DFT results

| Crystal | Symmetry | Case | Method | Remark | Result |
|---|---|---|---|---|---|
| ScMnF5 | C2/c | neutral F vacancy (site 1 of 3), 28-atom cell, from the pure elements | HSE | doubtful: it includes the strain energy of another functional's geometry | formation energy 6.49 eV |
| W2S3Te | C2/m | two-dimensional crystal, 3L | HISS | doubtful | ionization potential 5.82 eV |
| ScPtNiGa intermetallic | P63mc | (11-20) surface plane, slab thickness = 10.4 Å | HSEsol | - | work function 4.30 eV |
| Ga7P3AsSb3 | P1 | neutral missing Ga atom (v_Ga) (site 2 of 7), supercell of 42 atoms | vdW-DF2 | doubtful | net spin moment of the cell 0.069 μB; largest spin moment on one atom 0.006 μB |
| BaSr3Zn2 intermetallic | P4mm | La-on-Sr substitution (La_Sr) (13-fold site), sublattice concentration 1/12 | r²SCAN | - | lattice constant a 3.978 Å; lattice constant c 14.55 Å; mean distance from the doped site to its 13 nearest neighbours 3.839 Å; change in volume per atom -1.361 % |
| ruthenium selenide RuSe2 | C2/m | two-dimensional crystal, 3L | HSE06+D3 | - | mean distance to the nearest neighbour 2.389 Å; height between the outermost atoms 15.37 Å; mean spacing of the layers 6.035 Å |
| rutile-type RuO2 | - | Br-on-O substitution (Br_O), sublattice concentration 1/16 | r²SCAN | - | density of states within about 0.4 eV of the Fermi level 0.605 states/eV per atom |
| Ga6Al2AsSb7 | P3m1 | neutral missing Al atom (v_Al) (site 2 of 2), supercell of 48 atoms | r²SCAN | doubtful | net spin moment of the cell 0.458 μB; largest spin moment on one atom 0.067 μB |
| Ir3Al4 intermetallic | R-3m | neutral missing Al atom (v_Al) (13-fold site), supercell of 28 atoms | r²SCAN | - | mean outward shift of the defect site's first shell of neighbours -0.023 Å; largest shift of a host atom 0.036 Å |
| barium ruthenium zinc nitride Ba2RuZnN | P4/mmm | F-on-N substitution (F_N), sublattice concentration 1/6 | GGA-PBEsol | - | density of states within about 0.4 eV of the Fermi level 0.535 states/eV per atom |
| hafnium niobium carbide Hf3NbC4 | Cmmm | neutral missing Hf atom (v_Hf) (site 1 of 2), supercell of 32 atoms | HSE | doubtful: the cell's symmetry or starting geometry may have kept it from a lower structure | density of states within about 0.4 eV of the Fermi level 0.160 states/eV per atom |
| cesium potassium silver antimonide CsKAgSb | Ama2 | neutral missing K atom (v_K), supercell of 32 atoms | r²SCAN | doubtful | net spin moment of the cell 1 μB |